According to DFT-PBEsol, the NaCl-type LaSe(110) surface (film 4.3 angstroms in thickness) has a work function φ of 2.63 eV.
At the DFT-r2SCAN level, the (110) surface of RuNiSi2 [P4/mmm] (4.1 Å film) shows a work function φ of 5.00 eV.
According to DFT (LDA), the Ti4InC2Sb(11-20) surface [P-6m2, no. 187] (film 8.0 angstroms in thickness) has a work function φ of 3.97 eV.
At the DFT-PBE level, the Hf2RuNi(110) surface [P4/mmm, no. 123] (film 4.5 angstroms in thickness) shows a work function φ of 3.87 eV.
At the DFT-r2SCAN level, the MgTaN2(110) surface [P4/mmm, no. 123] (film 4.4 angstroms in thickness) shows a work function φ of 2.26 eV.
At the DFT-r2SCAN level, the CoPt(11-20) surface [R-3m, no. 166] (film 8.0 angstroms in thickness) shows a work function φ of 4.78 eV.
According to PW91, the Rh3Te4(001) surface [C2/m, no. 12] (film 11.8 angstroms in thickness) has a work function φ of 4.76 eV.
At the vdW-DF-C09 level, the LaY(11-20) surface [P-6m2, no. 187] (film 7.1 angstroms in thickness) shows a work function φ of 2.19 eV.